Simulation summary

According to perturbation theory (r2SCAN), Ge₅Te₄Se (R3m, rhombohedral) (temperature: 600, bands: hse06, carriers: electrons, doping: 19) has an AMSET input high-frequency relative permittivity of 35.1.

At the r2SCAN level, Cu₃AgZn₄ (I4/mmm, tetragonal) shows an E_form of -0.07 eV per atom.